PET-OMAD-S (machine-learned potential) run on Ir4Bi4TeSe3 (space group R3) finished: elastic tensor component C44 = 76.21 GPa, Poisson's ratio ν_H in the Hill approximation = 0.264, aggregate compressional wave velocity V_P = 4.143 km s⁻¹, polycrystalline shear wave velocity = 2.345 km s⁻¹, Debye temperature from elastic constants = 279.4 K
PET-OMat-S+D3(BJ) (machine-learned potential) run on trigonal ZrVBr6 (space group P-31m) finished: elastic tensor component C44 = 0.85 GPa, highest phonon frequency at q = 0 for the cell used in the calculation = 274.6 cm-1, Poisson's ratio ν_H in the Hill approximation = 0.330
PET-OMAD-S (machine-learned potential) run on rhombohedral BaCuSi2 (space group R-3m) finished: elastic tensor component C44 = 60.90 GPa, Poisson's ratio ν_H in the Hill approximation = 0.268, aggregate compressional wave velocity V_P = 4.614 km s⁻¹, polycrystalline shear wave velocity = 2.599 km s⁻¹, Debye temperature from elastic constants = 313.2 K
HSEsol run on cubic TiNiCuIn (space group F-43m) finished: elastic tensor component C44 = 89.50 GPa, Poisson's ratio ν_H in the Hill approximation = 0.336, aggregate compressional wave velocity V_P = 5.295 km s⁻¹, polycrystalline shear wave velocity = 2.632 km s⁻¹, Debye temperature from elastic constants = 365.1 K
PET-OMAD-S (machine-learned potential) run on BaLaRh2Ge2 (space group P4mm) finished: elastic tensor component C44 = 15.00 GPa, Poisson's ratio ν_H in the Hill approximation = 0.307, aggregate compressional wave velocity V_P = 3.620 km s⁻¹, polycrystalline shear wave velocity = 1.909 km s⁻¹, Debye temperature from elastic constants = 219.2 K
SevenNet-0 (machine-learned potential) run on tetragonal RuNiIr (space group I4mm) finished: elastic tensor component C44 = 103.3 GPa, Poisson's ratio ν_H in the Hill approximation = 0.410, aggregate compressional wave velocity V_P = 5.168 km s⁻¹, polycrystalline shear wave velocity = 2.022 km s⁻¹, Debye temperature from elastic constants = 289.5 K
PET-OMAD-S (machine-learned potential) run on rhombohedral InGaAl2O6 (space group R-3) finished: elastic tensor component C44 = 57.71 GPa, Poisson's ratio ν_H in the Hill approximation = 0.276, aggregate compressional wave velocity V_P = 7.397 km s⁻¹, polycrystalline shear wave velocity = 4.112 km s⁻¹, Debye temperature from elastic constants = 620.6 K
PET-OMat-S (machine-learned potential) run on tetragonal HfZr2Zn3 (space group P4/mmm) finished: elastic tensor component C44 = 68.71 GPa, Poisson's ratio ν_H in the Hill approximation = 0.337, aggregate compressional wave velocity V_P = 4.378 km s⁻¹, polycrystalline shear wave velocity = 2.174 km s⁻¹, Debye temperature from elastic constants = 275.0 K
PET-OMat-S (machine-learned potential) run on tetragonal BeAg2SiSe4 (space group I-4) finished: elastic tensor component C44 = 22.41 GPa, Poisson's ratio ν_H in the Hill approximation = 0.341, aggregate compressional wave velocity V_P = 4.000 km s⁻¹, polycrystalline shear wave velocity = 1.966 km s⁻¹, Debye temperature from elastic constants = 231.4 K
PET-MAD-S 1.6 (machine-learned potential) run on trigonal Mo2RuAl9 (space group P312) finished: elastic tensor component C44 = 93.68 GPa, Poisson's ratio ν_H in the Hill approximation = 0.255, aggregate compressional wave velocity V_P = 7.007 km s⁻¹, polycrystalline shear wave velocity = 4.017 km s⁻¹, Debye temperature from elastic constants = 540.2 K
SevenNet-0+D3(BJ) (machine-learned potential) run on trigonal K2La2SSe3 (space group P3m1) finished: elastic tensor component C44 = 18.28 GPa, Poisson's ratio ν_H in the Hill approximation = 0.290, aggregate compressional wave velocity V_P = 3.806 km s⁻¹, polycrystalline shear wave velocity = 2.070 km s⁻¹, Debye temperature from elastic constants = 219.5 K
PBEsol run on rhombohedral potassium peroxydicarbonate (space group R-3c) finished: elastic tensor component C44 = 7.59 GPa, Poisson's ratio ν_H in the Hill approximation = 0.353, aggregate compressional wave velocity V_P = 3.614 km s⁻¹, polycrystalline shear wave velocity = 1.721 km s⁻¹, Debye temperature from elastic constants = 221.6 K
MACE-MPA-0 (machine-learned potential) run on Mg2Zr3Cu (space group P4/mmm) (remark: doubtful: the cell is unstable against strain in DFT) finished: elastic tensor component C44 = 59.83 GPa, Poisson's ratio ν_H in the Hill approximation = 0.316, aggregate compressional wave velocity V_P = 4.511 km s⁻¹, polycrystalline shear wave velocity = 2.341 km s⁻¹, Debye temperature from elastic constants = 282.8 K
Stillinger-Weber (force field) run on CdHg2Zn2Se5 (space group R3m) finished: elastic tensor component C44 = 19.51 GPa, Poisson's ratio ν_H in the Hill approximation = 0.316, aggregate compressional wave velocity V_P = 3.672 km s⁻¹, polycrystalline shear wave velocity = 1.904 km s⁻¹, Debye temperature from elastic constants = 214.9 K
PET-OMat-S (machine-learned potential) run on tetragonal RuPdNi2Si8 (space group P4/mmm) finished: elastic tensor component C44 = 37.86 GPa, Poisson's ratio ν_H in the Hill approximation = 0.405, aggregate compressional wave velocity V_P = 5.962 km s⁻¹, polycrystalline shear wave velocity = 2.386 km s⁻¹, Debye temperature from elastic constants = 330.7 K
GFN1-xTB (tight binding) run on In4AlP5 (space group R3m) finished: elastic tensor component C44 = 23.85 GPa, Poisson's ratio ν_H in the Hill approximation = 0.326, theoretical Vickers hardness (H_v, empirical model) = 4.023 GPa, aggregate compressional wave velocity V_P = 4.962 km s⁻¹, polycrystalline shear wave velocity = 2.522 km s⁻¹, Debye temperature from elastic constants = 286.2 K
PET-OMAD-S (machine-learned potential) run on tetragonal AlSi5Mo2Ru4 (space group I4/mmm) finished: elastic tensor component C44 = 97.25 GPa, Poisson's ratio ν_H in the Hill approximation = 0.327, aggregate compressional wave velocity V_P = 6.536 km s⁻¹, polycrystalline shear wave velocity = 3.314 km s⁻¹, Debye temperature from elastic constants = 472.4 K
SevenNet-l3i5 (machine-learned potential) run on Fe2RuGa3 (space group P4/mmm) finished: elastic tensor component C44 = 54.28 GPa, Poisson's ratio ν_H in the Hill approximation = 0.373, aggregate compressional wave velocity V_P = 4.870 km s⁻¹, polycrystalline shear wave velocity = 2.191 km s⁻¹, Debye temperature from elastic constants = 315.4 K
SevenNet-0 (machine-learned potential) run on SrFe2O6 (space group P-31m) (remark: not the ground state) finished: elastic tensor component C44 = 25.36 GPa, highest phonon frequency at q = 0 for the cell used in the calculation = 508.4 cm-1, Poisson's ratio ν_H in the Hill approximation = 0.332, aggregate compressional wave velocity V_P = 4.626 km s⁻¹, polycrystalline shear wave velocity = 2.318 km s⁻¹, Debye temperature from elastic constants = 328.1 K
PBEsol run on hexagonal TlBr2I (space group P63/mmc) finished: elastic tensor component C44 = -0.41 GPa
BEEF-vdW run on tetragonal AuIn2AsTe2 (space group I-4m2) finished: elastic tensor component C44 = 19.66 GPa, Poisson's ratio ν_H in the Hill approximation = 0.337, aggregate compressional wave velocity V_P = 3.080 km s⁻¹, polycrystalline shear wave velocity = 1.526 km s⁻¹, Debye temperature from elastic constants = 157.9 K
PET-MAD-S 1.6 (machine-learned potential) run on rhombohedral CGeSi8 (space group R3m) finished: elastic tensor component C44 = 55.94 GPa, Poisson's ratio ν_H in the Hill approximation = 0.248, theoretical Vickers hardness (H_v, empirical model) = 8.862 GPa, aggregate compressional wave velocity V_P = 7.910 km s⁻¹, polycrystalline shear wave velocity = 4.580 km s⁻¹, Debye temperature from elastic constants = 573.7 K
PET-MAD-S 1.6 (machine-learned potential) run on hexagonal Mo4InGeC2 (space group P-6m2) finished: elastic tensor component C44 = 96.82 GPa, Poisson's ratio ν_H in the Hill approximation = 0.295, aggregate compressional wave velocity V_P = 5.699 km s⁻¹, polycrystalline shear wave velocity = 3.073 km s⁻¹, Debye temperature from elastic constants = 423.6 K
PET-OMat-S+D3(BJ) (machine-learned potential) run on trigonal Al3As2Sb (space group P3m1) finished: elastic tensor component C44 = 30.75 GPa, Poisson's ratio ν_H in the Hill approximation = 0.273, theoretical Vickers hardness (H_v, empirical model) = 5.281 GPa, aggregate compressional wave velocity V_P = 5.334 km s⁻¹, polycrystalline shear wave velocity = 2.982 km s⁻¹, Debye temperature from elastic constants = 338.9 K